## wurtzite AlN, N self-interstitial paired with Hf at the Al position, charge +1, spin 1/2, about C1 symmetry, nucleus: Al with 4 N at 1.86 to 1.89 Å, 5.21 Å from the atom with the most spin
HSE06 results
quadrupole coupling eQVzz/h of ²⁷Al: 2.36 MHz
field-gradient asymmetry η: 0.17
net spin on the atom (in its Voronoi cell): 0.003 electrons
net s spin on the atom (in its PAW sphere): 0.001 electrons
net p spin on the atom (in its PAW sphere): 0.002 electrons
net d spin on the atom (in its PAW sphere): 0.001 electrons